Simulation summary

Within r2SCAN+rVV10, bis(cyclopentadienyl)cobalt adsorbed on clean TiN(100) surface (1.16 nm² supercell) is found to have a shortest distance from the molecule's C to the surface's Ti of 2.74 Å, an elongation of the molecule's most stretched Co-C bond on adsorption of 4 % and a net Bader charge of the adsorbed molecule of -0.26 e.